With HSE06-D3(BJ) on r²SCAN+rVV10 geometries, we obtain for a bilayer of H-MoSTe (S-Mo-Te from the bottom) on MoSe2 sliding from AbA BcB to AbA CaC stacking (sites labeled bottom to top, uppercase for anions and lowercase for cations, strained to the same lattice parameter) (remark: not checked against measurements) a change in the electrostatic potential step (vacuum above minus below) of 126.7 mV and a switchable 2D polarization (half the magnitude of the change in the vertical dipole per area) of 0.561 pC/m.
Calculations on a bilayer of α-In2Se3-type Ga2Se3 (fourfold side down) sliding from AbBcA BaAcB to AbBcA CbBaC stacking (stacking listed bottom to top, anions in uppercase) with LDA (remark: not checked against measurements; rough, as the gap is nearly or fully closed) yield a change in the electrostatic potential step (vacuum above minus below) of -9.7 mV, a switchable 2D polarization (half the magnitude of the change in the vertical dipole per area) of 0.043 pC/m and a peak interlayer shear stress (out of AbBcA BaAcB stacking) of 313 MPa.
With HSE06-D3(BJ) on r²SCAN+rVV10 geometries, we obtain for a stack of two antiparallel PtSe2 monolayers slipping from the AbC AcB to the AbC BaC stacking sequence (biaxially strained by -4%, stacking written from the bottom layer up, anion sites capitalized) (remark: not checked against measurements) a change in the electrostatic potential step (vacuum above minus below) of -131.2 mV and a switchable 2D polarization (half the magnitude of the change in the vertical dipole per area) of 0.581 pC/m.
With HSE06-D3(BJ) on r²SCAN+rVV10 geometries, we obtain for a stack of two antiparallel SnSe2 monolayers slipping from the AbC AcB to the AbC BaC stacking sequence (out-of-plane pressure of 2 GPa, stacking labeled bottom to top, anions in uppercase) (remark: not checked against measurements) a change in the electrostatic potential step (vacuum above minus below) of -64.0 mV and a switchable 2D polarization (half the magnitude of the change in the vertical dipole per area) of 0.283 pC/m.
With HSE06-D3(BJ) on r²SCAN+rVV10 geometries, we obtain for a parallel-aligned WS2 bilayer undergoing in-plane interlayer translation from AbA BcB to AbA CaC registry (biaxially strained by -4%, stacking written from the bottom layer up, anion sites capitalized) (remark: not checked against measurements) a change in the electrostatic potential step (vacuum above minus below) of 72.2 mV and a switchable 2D polarization (half the magnitude of the change in the vertical dipole per area) of 0.320 pC/m.
Calculations on a bilayer of α-In2Se3-type In2S3 (fourfold side down) sliding from AbBcA BcCaB to AbBcA CaAbC stacking (sites lettered from the bottom, anions in capitals) with HSE06-D3(BJ) on r²SCAN+rVV10 geometries (remark: not checked against measurements; a layer's own planes slip at some shifts, so it may keep its form only by symmetry) yield a change in the electrostatic potential step (vacuum above minus below) of -10.6 mV and a switchable 2D polarization (half the magnitude of the change in the vertical dipole per area) of 0.047 pC/m.
Calculations on untwisted (0°) bilayer GaSe under in-plane interlayer translation from AbbA BccB to AbbA CaaC (stacking listed bottom to top, anions in uppercase) with HSE06-D3(BJ) on r²SCAN+rVV10 geometries (remark: not checked against measurements) yield a change in the electrostatic potential step (vacuum above minus below) of 31.3 mV and a switchable 2D polarization (half the magnitude of the change in the vertical dipole per area) of 0.139 pC/m.
With HSE06-D3(BJ) on r²SCAN+rVV10 geometries, we obtain for untwisted (0°) bilayer InSe under in-plane interlayer translation from AbbA BccB to AbbA CaaC (biaxially strained by +2%, stacking written from the bottom layer up, anion sites capitalized) (remark: not checked against measurements) a change in the electrostatic potential step (vacuum above minus below) of -23.7 mV and a switchable 2D polarization (half the magnitude of the change in the vertical dipole per area) of 0.105 pC/m.
Calculations on a parallel-aligned MoSe2 bilayer undergoing in-plane interlayer translation from AbA BcB to AbA CaC registry (biaxially strained by +1%, stacking written from the bottom layer up, anion sites capitalized) with HSE06-D3(BJ) on r²SCAN+rVV10 geometries (remark: not checked against measurements) yield a change in the electrostatic potential step (vacuum above minus below) of 99.0 mV and a switchable 2D polarization (half the magnitude of the change in the vertical dipole per area) of 0.438 pC/m.